DFT results

Within r2SCAN ΔSCF on r2SCAN+rVV10 geometries, a surface Zr atom (bonded to 6 O, and to O of the adsorbate; 1.1 Å below the adsorbate-free surface's top heavy atom) beside the adsorbed product of the step O-Hf(C5H5)(NMe2)2* + H2O → O-Hf(C5H5)(NMe2)(OH)* + HNMe2 (earlier: HfCp(NMe2)3 binds at O-H and loses NMe2 as HNMe2) on hydroxylated monoclinic ZrO2(001), with 7.5 bridging OH per nm² (coverage 0.93 per nm²) (remark: its lab check passed, but had no case like this; the product may have lower forms; less sure, as electrons probably drifted into a level that the hole pulls down; less sure for a transition metal in a compound) is found to have a zirconium 3d5/2 core-electron binding energy shift (ΔCEBE) from the same level in the substrate of -0.21 eV and a Zr 3d5/2 final-state shift vs. the substrate line of 0.11 eV.